Simulation summary

| compound | space group | theory | isotropic aggregate VS [km s⁻¹] | Debye temperature from elastic constants [K] |
|---|---|---|---|---|
| InAlN2 | P3m1 | PBEsol | 3.715 | 527.1 |
| Cd2ZnTe3 | #36 | PBEsol | 1.662 | 174.9 |
| ScInO3 | Pnma | PBEsol | 2.966 | 435.2 |
| Ti2NiAl9 | P-1 | r2SCAN | 3.866 | 517.2 |
| Cd4Hg2Se2TeS3 | C2 | SevenNet-0+D3(BJ) (machine-learned potential) | 1.282 | 142.3 |
| Ag2H6N2IBr | #6 | PET-MAD-S 1.6 (machine-learned potential) | 1.075 | 143.5 |
| Sr2InSi | #38 | HSEsol | 2.633 | 275.0 |
| Sc4CuRuAg4 | #65 | r2SCAN | 2.277 | 291.5 |
| BaSeSO6 | #146 | r²SCAN+D3(BJ) | 1.093 | 130.6 |
| Mg2ZrS3O | Cm | PBEsol | 2.658 | 317.5 |
| Ba4TeSeH4 | #65 | SevenNet-0 (machine-learned potential) | 1.610 | 179.9 |
| Na4Ag2Br5Cl | Cmmm | PET-OMat-S+D3(BJ) (machine-learned potential) | 1.755 | 201.6 |
| Ta3VPt4Al4 | P-43m | PBEsol | 2.623 | 334.9 |
| Y2Zr2ZnCd3 | #107 | PET-MAD-S 1.6 (machine-learned potential) | 1.662 | 196.7 |
| zinc zirconate | #62 | PBEsol | 3.643 | 539.9 |
| Sr2AgHg | #38 | PBEsol | 1.367 | 144.9 |
| CaMg3Si2 | #224 | PET-OMAD-S (machine-learned potential) | 3.992 | 459.6 |
| Ti6CN5 | #155 | PBEsol | 5.239 | 814.3 |
| Co4Pt2Ni2AlSi3 | #42 | r2SCAN | 2.690 | 382.1 |
| AuBiW2O8 | #2 | HSEsol | 2.213 | 308.6 |
| Ba2MgAl2As4 | #12 | r2SCAN | 2.442 | 273.8 |
| NaLiMgCl4 | #10 | SevenNet-l3i5 (machine-learned potential) | 2.486 | 291.2 |
| Mg4ZrSnO8 | #10 | SOGGA | 4.215 | 622.8 |
| MgPb3Sn2Te6 | C2/m | PBEsol | 1.914 | 200.7 |
| BaCaS4 | P2/c | PBEsol | 2.225 | 252.8 |
| Mg4Ag3PtSb4 | #215 | PET-OMAD-S (machine-learned potential) | 1.728 | 206.6 |
| Ti2CrN | #164 | r2SCAN | 4.318 | 606.5 |
| Mg2Ge2P3As | C2 | HISS | 3.321 | 391.4 |
| CuAg3Ge2S4Te2 | P1 | PBEsol | 1.843 | 216.5 |
| Ti2AgAu5 | #65 | PBEsol | 1.699 | 224.2 |
| Co3SiAl2 | #123 | PBEsol | 4.034 | 602.0 |
| TaMoNb4W6 | #139 | SG4 | 2.654 | 348.8 |